| Compound | System | Theory | Remark | log10 of net reaction events per site per second at 150 °C, disregarding competing reactions | log10 of net reaction events per site per second at 250 °C, disregarding competing reactions | log10 of net reaction events per site per second at 350 °C, disregarding competing reactions |
|---|---|---|---|---|---|---|
| amorphous SiO2 with 4.1 OH/nm² | reaction O-H* + HfCp2Me2 → O-Hf(C5H5)2Me* + CH4 (HfCp2Me2 = bis(cyclopentadienyl)dimethylhafnium) at a full inhibitor layer of butylphosphonic acid (bound by BuPO3H2 + OH* → PC4H10O3* + H2O; 3.4 per nm²), less one molecule per cell,, at a gas pressure of 10 Pa, in a 1.45 nm² simulation cell | transition-state theory on r2SCAN+rVV10 | not checked against measurements; a higher saddle may lie on the way; a spectator ligand has slipped on or left its metal; one patch of a glass that a learned potential made; the slab has a lower form; with estimated vibrations | -4.6 | -4.4 | -4.3 |